crystal, method, remark, thermochemical reaction threshold ΔE(0 K) [eV]
the gas-phase dissociative electron attachment e⁻ + SeCl(NEt2) → Se(NEt2)⁻ + Cl, r2SCAN-D4//ωB97X-D3(BJ), not checked against measurements, 1.17
the gas-phase ion-pair formation e⁻ + AlCl(NMe2) → AlCl⁻ + NMe2⁺ (rearranged) + e⁻, CCSD(T)//ωB97X-D3(BJ), not checked against measurements, 7.52
gas-phase dissociative electron attachment e⁻ + YH(NMe2)2 → YH(NMe2) + NMe2⁻, r2SCAN-D4//ωB97X-D3(BJ), not checked against measurements, 3.08
gas-phase dissociative ionization e⁻ + Nb(iPr)Cl4 → NbCl4 + iPr⁺ + 2 e⁻, ωB97M-V//ωB97X-D3(BJ), not checked against measurements, 8.57